DFT results

Crystal & Symmetry & System & Functional & Theoretical min. direct gap [eV] & observed \\
\hline
WSSe & - & 2D sheet, -2.4% biaxial strain in its plane & HSE06@PBE & 2.805 & - \\
NaCl & Fm-3m & on the lattice of NaBr & GW (G0W0 from PBE) & 7.501 & unstrained NaCl (NaCl type, Fm-3m): band gap 8.5 eV \\
hexagonal WS2 & P6_3/mmc & -1.2% biaxial strain in the (0001) plane & GFN1-xTB (tight binding) & 2.333 & unstrained WS2 (P63/mmc): smallest direct gap 1.98 eV (300 K, A exciton transition energy, exciton binding not added) \\
ZnGeO2 & Cmc21 & - & HSE06@PBE & 3.024 & - \\